formula	space group	case	theory	remark	result
monoclinic HfO₂	-	Pd substitutional on Hf (Pd(Hf)), overall spin moment 1 μB when the defect charge is -1, 0 μB when it is -2, metastable arrangement when it is -1	DD-r²SCAN	a lower electronic state was found; the carrier changes its orbital on the way; from an extrapolated curve; such barriers missed their lab check, and real ones can be far lower	classical activation energy for electron capture at charge -1, from the CC diagram 0.87 eV
the (401) twin boundary in β-Ga2O3	-	-	r²SCAN	not checked against measurements	W_sep (to plain, relaxed crystal faces) 2.04 J/m²; work of cohesion of the perfect crystal across the grain-boundary planes 3.04 J/m²
(001)-oriented CuCl₂ surface	-	reaction Cu* + NMe3(g) → Cu(NMe3)* at a top Cu atom (originally bonded to 4 Cl), 1.67 nm^2 surface supercell	HSE06-D3(BJ)//r²SCAN+rVV10	not checked against measurements; a lower magnetic state may exist; a state may be metastable	ligand uptake energy (negative = exothermic) -0.29 eV
substrate-free Hf₀.₅Zr₀.₅O₂ film with a thickness of 8 cation layers, cut parallel to the (001) plane of the polar Pca21 crystal	-	polarization along the c axis, alternating Hf/Zr layers, OH⁻ added to the positive side and H⁺ to the negative side, 1 of each per 26 Å² surface cell	r²SCAN+rVV10	not checked against measurements	cation layer 1–2 spacing (numbering from the +P face) 2.431 Å; cation layer 2–3 spacing (numbering from the +P face) 2.515 Å; cation layer 3–4 spacing (numbering from the +P face) 2.519 Å; cation layer 4–5 spacing (numbering from the +P face) 2.526 Å; cation layer 5–6 spacing (numbering from the +P face) 2.524 Å; cation layer 6–7 spacing (numbering from the +P face) 2.542 Å
the reaction C2H5* → C2H4* + H* on Al-terminated θ-CuAl2(001) precovered with 10.9 O per nm²	-	1.46 nm² cell	harmonic transition-state theory on RPBE//rev-vdW-DF2	the surface itself rearranges; an adsorbed state may be short-lived; the layer has a lower arrangement that the search missed; may include a further rebuilding of the surface	base-10 logarithm of the forward reaction rate constant in s⁻¹ at 200 °C -2.9; base-10 logarithm of the forward reaction rate constant in s⁻¹ at 300 °C -0.2; base-10 logarithm of the forward reaction rate constant in s⁻¹ at 400 °C 1.8
H2 adsorbed on bare Ge(100), with buckled dimers (p(2×2))	-	coverage 0.78 per nm², intact	r²SCAN+rVV10	-	E_def,surf 0.00 eV; adsorbate preparation energy 0.00 eV; interaction energy between the distorted adsorbate and distorted surface -0.06 eV; nonlocal dispersion contribution to the adsorption energy -0.04 eV; change in zero-point energy upon adsorption 0.03 eV; top harmonic vibrational wavenumber of the adsorbate 4355 1/cm
HfSiO4	I41/amd	B on Hf's site	r²SCAN with HSE06 band edges + a polaron self-interaction correction	the host's gap may be too narrow; the carriers probably lie mostly on the host's atoms; this method missed its lab check	acceptor ionization energy (-1/0) 1.89 eV; (-1/0) thermodynamic transition level below the conduction band edge 5.35 eV
amorphous SiN:H network in which H makes up 20% of the atoms (Si₄₄N₆₂H₂₆ cell)	-	one H2 molecule, at one cell's bottleneck, in a ring of 6 Si and 6 N atoms, centred 1.23 Å from the nearest atom of the undisturbed glass, closest contact H to H 1.65 Å, at the transition state	r²SCAN+rVV10	the glass is a bond-switching model	q_Bader(molecule) -0.03 e; molecular bond length 0.735 Å; max. atomic displ. (host atoms) 0.62 Å; strain energy E_strain of the host glass 0.49 eV
diamond cubic Si	Fd3̄m	Fe in an interstitial position (Feᵢ), charge +1, spin 3/2, about C3v symmetry, nucleus: Si with 4 Si at 2.36 to 2.42 Å and 1 Fe at 2.70 Å, 2.7 Å from the atom with the most spin, mean of 3 alike	PBEsol on HSE06 geometries	-	net spin within the atom's Voronoi cell 0.011 electrons
gaseous tetrakis(ethylmethylamido)zirconium (Zr(NEtMe)4)	-	Zr atom (bonded to 4 N), isolated gas-phase molecule	RPBE ΔSCF on r²SCAN+rVV10 geometries	its lab check passed, but lacked some of these elements; its calibration, in a metal, may not carry over; less sure for a transition metal in a compound	Zr 3d5/2 XPS binding energy on the vacuum scale with single-line experimental calibration 184.95 eV
adsorbate-free Mo(110)	-	surface Mo atom (bonded to 10 Mo, and to 2 Cl and Mo of the adsorbate; 0.3 Å above the adsorbate-free surface's top heavy atom; one of 2 alike) beside reacted MoCl5 (split into ClMo (on Mo) and 4 × Cl (on Mo)), surface coverage 0.89 nm⁻²	r²SCAN+rVV10	other products may be lower	shortest Mo–Mo bond 2.72 Å; longest Mo–Mo bond 3.27 Å; distance from surface Mo to the bonded Cl atom of the adsorbate 2.59 Å; bond length from surface Mo to adsorbate Mo 2.70 Å
amorphous In-Ga-O with In:Ga = 1:1	-	O atom (bonded to 2 In and 1 Ga; 2.73 Å from the defect) at an O vacancy (charge +2; the missing O was bonded to 1 In and 3 Ga; nearest metals In at 2.0 Å, Ga at 2.3 Å, Ga at 2.5 Å, Ga at 2.6 Å and Ga at 2.9 Å)	LAK on r²SCAN geometries	such values missed their lab check; a learned potential made the glass; the sign means little, as η is near 1	oxygen-17 quadrupolar coupling C_Q -4.15 MHz
amorphous In-Zn oxide (In:Zn = 1:1)	-	Zn atom (bonded to 5 O; 3.81 Å from the defect) at an O vacancy holding one H (charge +1; as H on metal; the missing O was bonded to 3 In and 1 Zn; nearest metals Zn at 1.9 Å, In at 2.2 Å, In at 2.6 Å, In at 2.7 Å and Zn at 2.7 Å)	r²SCAN	not checked against measurements; a learned potential made the glass; without the cell's charged background, about 0.2 eV higher per unit of positive charge; with the core hole its sign may differ	Zn 1s binding energy shift in the initial-state approximation, relative to the Zn mean in the pristine film 0.18 eV; initial-state Zn 1s core-level shift (CLS) from the same atom's binding energy in the pristine structure 0.16 eV
H₂O on clean tetragonal SrTiO₃(001) with an outermost SrO layer	-	coverage 0.83 per nm², reacted: split into OH (on Sr) and H (on O), 1 O-H bond opened	rev-vdW-DF2//r²SCAN+rVV10	the real surface's reconstruction is left out; other products may be lower	adsorption energy with surface reaction, referenced to the gas-phase molecule (exothermic negative) -1.36 eV
wurtzite-structure Al₀.₇₅Sc₀.₂₅N with 8.33% of its cation sites occupied by B	-	0 GPa, one Al₃₂Sc₁₂B₄N₄₈ quasirandom supercell, spatially uniform +P to −P switching through P6_3/mmc	LDA	the same calculation in r2SCAN+rVV10 missed its lab check; real films switch at far lower fields	theoretical intrinsic coercivity from the steepest slope of the polarization-reversal path, forward 18.0 MV/cm; intrinsic coercive field for backward switching, from the steepest slope of the energy path 20.6 MV/cm
second transition state in the aqueous cleavage of the Si-N bond of Si(NHSiH3)3-NH2 (a cluster model of silicon nitride) by F⁻	-	3 further explicit waters, etchant at 1 mol/L, associative path; at this point: H transfer	ωB97M-V/SMD//B3LYP-D4	-	Wiberg bond index of the Si–N bond to the leaving group 0.56; IAO partial charge of the central Si 1.73 e; IAO-derived partial atomic charge on the N being displaced -0.90 e
amorphous In₂O₃	-	O atom (bonded to 4 In; 3.93 Å from the defect) at an O vacancy holding two H (charge +2; as one H on metal and a hydroxyl; the missing O was bonded to 4 In; nearest metals In at 2.0 Å, In at 2.3 Å, In at 2.4 Å, In at 3.0 Å and In at 3.7 Å)	r²SCAN	such values missed their lab check; a learned potential made the glass	oxygen-17 quadrupolar coupling C_Q 2.69 MHz; quadrupolar asymmetry 0.33
the gas-phase dissociation MoO2ClI → MoO2I + Cl	-	-	B2GP-PLYP-D3(BJ)//ωB97X-D3(BJ)	not checked against measurements	D_0 4.39 eV
gas-phase dissociation SiF(NMe2)2 → SiF(NMe2) + NMe2	-	-	PBE0-D3(BJ)//ωB97X-D3(BJ)	not checked against measurements	D_0 1.93 eV
amorphous TiO2 with 4.1 OH per nm²	-	reaction O-H* + Ru(EtCp)2 → O-Ru(EtCp)* + EtCpH (Ru(EtCp)2 = bis(ethylcyclopentadienyl)ruthenium) at a full inhibitor layer of trimethoxy(propyl)silane (bound by Si(nPr)(OMe)3 + H* → SiC5H13O2* + CH4O; 2.0 per nm²), less one molecule per cell,, 1.46 nm² cell	optB88-vdW//r²SCAN+rVV10	not checked against measurements; one patch of a glass that a learned potential made	apparent activation energy relative to the separated reactants 0.40 eV; activation barrier from the adsorbed state 1.60 eV; ΔETS, inhibited minus uninhibited surface, each at its best site 0.37 eV; ΔE_rxn (separated reactants → adsorbed products) -0.61 eV; net reaction energy with reactants and products at infinite separation 1.38 eV
CF2 adsorbed on GaN(0001), with OH on three in four of the top Ga atoms and H2O on the rest	-	coverage 0.95 per nm², intact	ωB97M-V//r²SCAN+rVV10	not checked against measurements; the slab has an unscreened polarization field; the surface is metastable, as it has a lower form; at best metastable, as a reacted form is lower in r2SCAN+rVV10	adsorption energy (negative if bound) -0.47 eV
Ti(cyclo[CCHCHCHCH]) adsorbed on Si-terminated C54-TiSi2(111) precovered with 2.2 Ti(Cp) per nm²	-	cell cross-section 1.82 nm^2	rev-vdW-DF2	-	net atoms-in-molecules (AIM) charge of the adsorbate -0.06 e; Δφ on adsorption 0.02 eV; top harmonic vibrational frequency of the adsorbed species 3172 1/cm
gas-phase reaction CuCp(C2H4) → CuCp + C2H4	-	-	a collision-limit estimate on ωB97M-V//PBE0-D3(BJ)	not checked against measurements; unsure, as CCSD(T) disagrees	log10 of an upper bound on the high-pressure rate constant in s⁻¹ at 200 °C -0.6; log10 of an upper bound on the high-pressure rate constant in s⁻¹ at 300 °C 2.5; log10 of an upper bound on the high-pressure rate constant in s⁻¹ at 400 °C 4.6
dissociation of adsorbed CH₂C(C)C(C)CH₂ into 2 adsorbed CH₂CC on Ru(101̄5)	-	-	r²SCAN+rVV10//rev-vdW-DF2	the same calculation in rev-vdW-DF2 missed its lab check	reaction barrier measured from the adsorbed reactant 0.98 eV
gas-phase reaction Hf(CH3O)(MeCp)2(CH3) + SiH3OH → Hf(OSiH3)(CH3O)(MeCp)2 + CH4	-	second reactant: a molecular model of a lone silanol, in its smallest model; surface modeled: silica	ωB97M-V//ωB97X-D3(BJ)	not checked against measurements	enthalpy of the singlet transition state relative to the separated reactants at 298 K 24.6 kJ/mol
α-quartz SiO₂(0001) slab with a geminal hydroxyl coverage of 9.7 OH/nm²	-	ordered monolayer of the aminosilane C6H17NSi (O-H* + R-SiMe2(NMe2) → O-SiMe2R* + HNMe2, R = ethyl), areal density 3.25 nm⁻², 2-molecule supercell	r²SCAN+rVV10 on rev-vdW-DF2 geometries	not checked against measurements	energy of reaction per attached molecule starting from the unfunctionalised substrate and the gas (negative if downhill) -0.50 eV
vacant N site near the interface of SiO₂ on Si₃N₄	-	distance to interface 2 = 6.2 Å, in a-Si₃N₄, Si coordination number 3	TASK	one site in one model; the same calculation in HSE06 missed its lab check	(0/-1) charge transition level above the a-Si₃N₄ VBM 2.60 eV; (-1/-3) charge transition level above the a-Si₃N₄ VBM 2.81 eV
gas-phase dissociation MnMe(CO)⁺ → Mn(CO)⁺ + CH3	-	-	ωB97M-V//ωB97X-D3(BJ)	not checked against measurements	energy of dissociation at 0 K 2.56 eV
H–O bond scission of OH* to H* + O* over the Si termination of NbSi₂(101̄2)	-	-	harmonic transition-state theory on rev-vdW-DF2	this method missed its lab check on barriers; the surface itself rearranges	common logarithm of the rate constant of the back reaction in s⁻¹ per site, at 300 °C and unit coverages 0.3
C–C bond scission (C2* → 2 C*) on the Ni–Si-terminated (111) surface of NiSi	-	-	harmonic transition-state theory on rev-vdW-DF2	this method missed its lab check on barriers	base-10 logarithm of the forward reaction rate constant in s⁻¹ at 200 °C -7.2; base-10 logarithm of the forward reaction rate constant in s⁻¹ at 300 °C -3.6; base-10 logarithm of the forward reaction rate constant in s⁻¹ at 400 °C -1.1
clean copper (111) surface	-	reaction MoO2Cl2 → MoO2Cl* + Cl* at a full inhibitor layer of acetylacetone (enol) (bound by Hacac → C5H7O2* + ½ H2; 2.7 per nm²), simulation cell cross-section 1.48 nm²	rev-vdW-DF2//r²SCAN+rVV10	not checked against measurements; from a constrained structure, not a true saddle; the inhibitors move aside, over an unknown barrier; the top may be a constrained point on the way into the layer	apparent activation energy relative to the separated reactants -0.44 eV; ΔETS, inhibited minus uninhibited surface, each at its best site 0.31 eV
Ar–Ga pair (neutral atoms, isolated)	-	zero of energy at infinitely separated atoms, lowest electronic state obtained	scalar-relativistic LDA	not checked against measurements	pair potential V(r) at r = 0.2 Å 10419.0 eV; pair potential V(r) at r = 0.25 Å 6405.6 eV; pair potential V(r) at r = 0.3 Å 4125.5 eV; pair potential V(r) at r = 0.35 Å 2792.7 eV; pair potential V(r) at r = 0.4 Å 1980.1 eV; pair potential V(r) at r = 0.45 Å 1455.0 eV